Calculated properties

Formula, Space group, Theory, Calculated E_gap [eV]
Nb5Ru, P4/mmm, AM05, 0.00